Calculated properties

The C vacancy at the interstitial-type Frank partial dislocation in C (Fd-3m) (Burgers vector 1/3⟨111⟩, line along ⟨110⟩, fault plane (111), core structure: 5/7 ring, with every atom fourfold, one defect per 10.1 Å of line) was studied in r2SCAN (remark: not checked against measurements), where its ε(0/-1) − E_VBM,bulk at the core equals 2.98 eV, its Fermi level above the bulk VBM at which the defect in the bulk changes between charge states +1 and 0 equals 0.39 eV, its Fermi level above the bulk VBM at which the defect in the bulk changes between charge states 0 and -1 equals 1.81 eV and its Fermi level above the bulk VBM at which the defect in the bulk changes between charge states -1 and -2 equals 4.19 eV.
Within r2SCAN, Be_Si substitutional defect in the Si core of a pure-edge Lomer dislocation in SiC (F-43m) (Burgers vector 1/2⟨110⟩, line along ⟨110⟩, glide plane (001), core structure: 5/7 ring, one defect per 12.3 Å of line) (remark: not checked against measurements; the crystal between the cell's cores is strongly sheared) is found to have an ε(0/-1) − E_VBM,bulk at the core of 0.84 eV, an ε(-1/-2) − E_VBM,bulk at the core of 1.48 eV, a Fermi level above the bulk VBM at which the defect in the bulk changes between charge states 0 and -1 of 0.18 eV and a Fermi level above the bulk VBM at which the defect in the bulk changes between charge states -1 and -2 of 0.92 eV.
Within r2SCAN, Ni on Ga's site at the As core of the 90° Shockley partial in GaAs (F-43m) (Burgers vector 1/6⟨112⟩, line along ⟨110⟩, glide plane (111), core structure: glide set, with the double-period reconstruction, one defect per 16.0 Å of line) (remark: not checked against measurements; includes the potential of a charged line, which depends on the cell) is found to have an ε(-1/-2) − E_VBM,bulk at the core of 0.44 eV.
Within r2SCAN, Fe_Al at the As core of the 90° Shockley partial dislocation in AlAs (F-43m) (Burgers vector 1/6⟨112⟩, line along ⟨110⟩, glide plane (111), core structure: glide set, with the double-period reconstruction, one defect per 16.1 Å of line) (remark: not checked against measurements) is found to have a Fermi level above the bulk VBM at which the defect in the bulk changes between charge states 0 and -1 of 0.98 eV.